Simulation summary

MoPo2 (P63/mmc, #194) / r2SCAN+rVV10 / calculated band gap Eg of an isolated single layer 1.03 eV
Ba2Pb4(OH)2S5 (R-3m, #166) / vdW-DF3-opt2 / calculated band gap Eg of an isolated single layer 0.75 eV
2H-molybdenum ditelluride / r2SCAN+rVV10 / calculated band gap Eg of an isolated single layer 1.17 eV
TaMo2Te5I (Pmmn, #59), orbitals: I Mo Ta Te / r2SCAN+rVV10 / calculated band gap Eg of an isolated single layer 1.11 eV